compound; symmetry; case; theory; calculated band gap [eV]
MnNiSn(110) slab; F-43m; t_film = 10.2 Å; HSE06; 0.0
MgS; F-43m; -; HSE06; 4.5
PdAuSn6Sb2; -; slab cut parallel to the (100) plane, thickness: approx. 12 Å, indexing: ordered cell, substitution: In for outermost Sn; HSE06; 0.0
Mg2PdAl; P63/mmc; (0001) surface, 8.6 Å film; PBEsol; 0.0
BaMoF6(11-20) slab; R-3m; t_film = 3.7 Å; PBEsol+SOC; 0.2
ordered GaSe0.75S0.25; Pmc2_1; two-dimensional crystal, N = 2 layers; HSE06+D3; 2.6
Sc5PtIn4(101) slab; P4/mmm; t_film = 9.6 Å; PBEsol; 0.0
RbCaBrI2(010) slab; P2_1/m; t_film = 6.9 Å; r2SCAN; 4.0
Sn7Si5; Cm; -; PBEsol; 0.0
Hf2Zr3N4(10-11) slab; P-3m1; t_film = 5.4 Å; r²SCAN+SOC; 0.0
ordered PbS0.5Te0.5(001) slab; C2/m; t_film = 21.5 Å; HSE06; 0.9
B4PAsSb2(11-20) slab; R3m; t_film = 3.5 Å; vdW-DF2; 1.4